crystal  space group  case  functional  remark  result
cristobalite-type germanium oxide  P41212  substitutional aluminum impurity at the germanium site  r2SCAN with HSE06 band edges  further charges may be stable  ε(−1/0) − Ev 2.38 eV; Ec − ε(−1/0) 3.07 eV
cubic BaSnO3  Pm-3m  interstitial H  DD-RSH-CAM  -  ε(0/+1) − Ev 3.70 eV; Ec − ε(0/+1) 0.00 eV
CdSc2Se4  Fd-3m  Se vacancy  HSE06  further charges may be stable  ε(0/+2) − Ev 1.20 eV; Ec − ε(0/+2) 0.15 eV
ScGeSbO6  P42nm  W on Sb's site  HSE06  -  ε(0/+1) − Ev 2.64 eV; Ec − ε(0/+1) 1.15 eV
quartz (silicon dioxide)  P3221  oxygen-oxygen pair (O_i–O_i)  PBE0  O_i–O_i(-3) is lower with its parts further apart; O_i–O_i(-3) may not be converged  ε(−3/−2) − Ev 7.46 eV
AlCdCuTe3  Cm  substitutional lithium impurity at the cadmium site  r2SCAN+rVV10 with HSE06 band edges  -  ε(−1/0) − Ev 0.15 eV; Ec − ε(−1/0) 1.36 eV
M-yttrium tantalate  C2/c  yttrium-site vacancy  r2SCAN with HSE06 band edges  -  ε(−3/−2) − Ev 1.38 eV; Ec − ε(−3/−2) 4.33 eV
Ba4F17La3  P1  native fluorine interstitial  r2SCAN with HSE06 band edges  -  ε(−1/0) − Ev 1.06 eV; Ec − ε(−1/0) 7.21 eV
RbAuBr4 (rubidium tetrabromoaurate)  P21/c  native bromine interstitial  r2SCAN+rVV10 with HSE06 band edges  -  ε(0/+1) − Ev 1.10 eV; Ec − ε(0/+1) 1.34 eV; ε(−1/0) − Ev 1.76 eV; Ec − ε(−1/0) 0.67 eV
ZnSnSb2 (zinc tin antimonide)  I-42d  substitutional aluminum impurity at the zinc site  HSE06  -  ε(0/+1) − Ev 0.57 eV; Ec − ε(0/+1) 0.00 eV
sphalerite-type cadmium selenide  -  substitutional yttrium impurity at the cadmium site  DD-RSH-CAM  -  ε(0/+1) − Ev 2.00 eV; Ec − ε(0/+1) 0.01 eV
olivine-type Mg2S4Si  Pnma  substitutional phosphorus impurity at the silicon site  r2SCAN with HSE06 band edges  -  ε(−1/+1) − Ev 2.60 eV; Ec − ε(−1/+1) 1.43 eV; ε(−3/−1) − Ev 3.70 eV; Ec − ε(−3/−1) 0.32 eV
CHo2N6Si4  P21/c  carbon-site vacancy  HSE06  further charges may be stable; 4f levels left out  ε(−2/−1) − Ev 3.46 eV; Ec − ε(−2/−1) 0.97 eV; ε(−4/−2) − Ev 4.36 eV; Ec − ε(−4/−2) 0.07 eV
Ba2ZnSb2  Ibam  Sb vacancy  HSE06  further charges may be stable  ε(+1/+2) − Ev 0.08 eV; Ec − ε(+1/+2) 0.72 eV; ε(0/+1) − Ev 0.77 eV; Ec − ε(0/+1) 0.03 eV
BaZnP2O7 (barium zinc pyrophosphate)  P-1  oxygen-site vacancy, site 2i at 0.07 0.89 0.3  r2SCAN with HSE06 band edges  -  ε(0/+2) − Ev 2.97 eV; Ec − ε(0/+2) 3.54 eV; ε(−1/0) − Ev 6.18 eV; Ec − ε(−1/0) 0.33 eV; ε(−2/−1) − Ev 6.31 eV; Ec − ε(−2/−1) 0.19 eV
Ba(OH)Br (barium hydroxybromide)  Pnma  hydrogen-site vacancy  r2SCAN with HSE06 band edges  -  ε(0/+1) − Ev 0.77 eV; Ec − ε(0/+1) 4.98 eV; ε(−1/0) − Ev 2.21 eV; Ec − ε(−1/0) 3.54 eV
Mg4Se5Zn  R3m  hydrogen at an interstitial site  r2SCAN+rVV10 with HSE06 band edges  -  ε(−1/+1) − Ev 1.60 eV; Ec − ε(−1/+1) 1.45 eV
Ga2InSb3  Cc  hydrogen at an interstitial site  r2SCAN+rVV10 with HSE06 band edges  -  ε(−1/+1) − Ev 0.41 eV; Ec − ε(−1/+1) 0.24 eV
bixbyite indium sesquioxide  Ia-3  substitutional sulfur impurity at the oxygen site  HSE06  the host may rearrange around S_O(+6); S_O(+6) may not be converged; the host may rearrange around S_O(+4); S_O(+4) may not be converged  ε(+4/+6) − Ev 0.69 eV; Ec − ε(+4/+6) 1.91 eV
NaPO3 (sodium metaphosphate)  P-1  copper at an interstitial site  r2SCAN with HSE06 band edges  -  ε(+1/+2) − Ev 1.61 eV; Ec − ε(+1/+2) 5.59 eV; ε(−1/+1) − Ev 4.89 eV; Ec − ε(−1/+1) 2.31 eV
α-strontium cyanamide  -  substitutional barium impurity at the strontium site  DD-RSH-CAM  -  ε(−2/0) − Ev 6.09 eV; Ec − ε(−2/0) 0.31 eV
scheelite-type hafnium germanate  -  substitutional terbium impurity at the hafnium site  r2SCAN with HSE06 band edges  4f levels left out  ε(−1/0) − Ev 0.98 eV; Ec − ε(−1/0) 5.23 eV
SbPS4 (antimony thiophosphate)  P-1  sulfur on the antimony site, site 2i at 0.14 0.98 0.34  DD-RSH-CAM  further charges may be stable  ε(−1/+1) − Ev 1.13 eV; Ec − ε(−1/+1) 2.09 eV
Sc2TeO6  P42/mnm  F on O's site, site 4f at 0.29 0.29 0  HSE06  -  ε(−1/+1) − Ev 2.85 eV; Ec − ε(−1/+1) 1.50 eV